Computed values

With HSE06 ΔSCF on r²SCAN geometries, we obtain for a Ga atom (neighbours O at 1.76, 1.86, 1.90 and 2.13 Å; nearest metal Zn at 2.76 Å; 2.57 Å from the defect) at an O vacancy (charge +2; the missing O was bonded to 1 In and 2 Ga; nearest metals In at 2.1 Å, Ga at 2.6 Å, Ga at 2.6 Å, In at 3.3 Å and Zn at 3.4 Å) in low-density amorphous InGaZnO4 (5.53 g/cm³) (remark: not checked against measurements; a learned potential made the glass; without the cell's charged background, about 0.2 eV higher per unit of positive charge) a gallium 2p core-level binding energy minus its mean value in the film without defects of 0.88 eV.
With HSE06 ΔSCF on r²SCAN geometries, we obtain for a Ga atom (neighbours O at 1.78, 1.84, 1.85 and 1.86 Å; nearest metal Zn at 2.81 Å) in amorphous In-Ga-Zn oxide (In:Ga:Zn = 2:1:2) (defect-free, quenched sample 4) (remark: not checked against measurements; a learned potential made the glass) a gallium 2p core-level binding energy minus its mean value in the film without defects of -0.23 eV.
Calculations on the nearest metal to an H on metal at an O vacancy holding one H (charge -1; with two electrons trapped on metals) in a-InGaZnO (In:Ga:Zn = 1:1:4) with LAK ΔSCF on r²SCAN geometries (remark: not checked against measurements; a learned potential made the glass; without the cell's charged background, about 0.2 eV higher per unit of positive charge; most sites may ionize in a larger cell; some sites include a lasting rearrangement of the glass; most sites are probably less stable than at charge +1) yield a Ga 2p ⟨ΔE_b⟩ over 4 Ga sites (zero at the mean Ga binding energy of the film without defects) of -0.01 eV, a minimum Ga 2p core-level shift (CLS) across 4 Ga sites, referenced to the mean Ga binding energy in the defect-free film of -0.26 eV, a ΔBE(Ga 2p) relative to the Ga mean in the defect-free film (max of 4 Ga sites) of 0.23 eV, a Zn 2p ⟨ΔE_b⟩ over 8 Zn sites (zero at the mean Zn binding energy of the film without defects) of 0.16 eV, a minimum Zn 2p core-level shift (CLS) across 8 Zn sites, referenced to the mean Zn binding energy in the defect-free film of -0.20 eV and a ΔBE(Zn 2p) relative to the Zn mean in the defect-free film (max of 8 Zn sites) of 0.62 eV.
Calculations on F on O's site next to Ga on Al's site in α-Al2O3 (R-3c) (charge +1, atom: Ga with 5 O at 1.84 to 2.05 Å and 1 F at 2.27 Å, part of the defect) with r²SCAN ΔSCF (remark: such values missed their lab check, which had only other elements) yield a Ga 2p XPS chemical shift vs. Ga on the Al site (q = 0) of 0.79 eV, an initial-state contribution to the Ga 2p core-level shift relative to substitutional Ga on the Al site in charge state 0 of 0.80 eV and a core-hole screening contribution to the Ga 2p binding-energy shift with respect to substitutional Ga_Al with charge 0 of -0.01 eV.
With LAK ΔSCF on r²SCAN geometries, we obtain for a Ga atom (neighbours O at 1.85, 1.86, 1.88 and 2.28 Å; H at 1.66 Å; nearest metal Ga at 2.87 Å; 1.66 Å from the defect) at an O vacancy holding two H (charge 0; as two H on metals; the missing O was bonded to 1 In, 2 Ga and 1 Zn; nearest metals Zn at 1.9 Å, Ga at 2.0 Å, In at 2.2 Å, Ga at 3.0 Å and Ga at 3.2 Å) in a-InGaZnO (In:Ga:Zn = 1:2:1) (remark: not checked against measurements; a learned potential made the glass; includes a lasting rearrangement of the glass) a gallium 2p core-level binding energy minus its mean value in the film without defects of -0.21 eV.
Calculations on the H–Al complex (H_{i}–Al_{Ga}) in alpha-GaN (charge +1, atom: Ga with 4 N at 1.88 to 2.43 Å and 1 H at 1.92 Å, 1.9 Å from the defect) with r²SCAN ΔSCF (remark: such values missed their lab check, which had only other elements) yield a ΔE_B(Ga 2p) relative to the perfect crystal of 1.18 eV, an initial-state term of ΔE_B(Ga 2p) (defective minus perfect crystal) of 1.30 eV and a final-state contribution to the Ga 2p core-level shift relative to the perfect crystal of -0.12 eV.
Calculations on a Ga atom (neighbours O at 1.81, 1.86, 1.88 and 1.96 Å; nearest metal Ga at 3.17 Å; 2.65 Å from the defect) at interstitial H (charge +1; as a hydroxyl; nearest metals Ga at 2.3 Å, Ga at 2.6 Å, Ga at 2.7 Å, Ga at 2.8 Å and Ga at 2.9 Å) in amorphous Ga2O3 (a-Ga2O3) with r²SCAN ΔSCF (remark: not checked against measurements; a learned potential made the glass; includes a lasting rearrangement of the glass; without the cell's charged background, about 0.2 eV higher per unit of positive charge) yield a gallium 2p core-level binding energy minus its mean value in the film without defects of 0.73 eV.
Calculations on a Ga atom (with a share of the trapped electrons; neighbours O at 1.85, 1.94 and 2.01 Å; nearest metal Ga at 2.64 Å; 1.59 Å from the defect) at an O vacancy (charge 0; the missing O was bonded to 1 In and 2 Ga; nearest metals Ga at 1.6 Å, Ga at 1.6 Å, In at 2.1 Å, Zn at 3.2 Å and In at 3.2 Å) in a-InGaZnO (In:Ga:Zn = 2:1:1) with r²SCAN ΔSCF (remark: not checked against measurements; a learned potential made the glass) yield a gallium 2p core-level binding energy minus its mean value in the film without defects of -0.22 eV.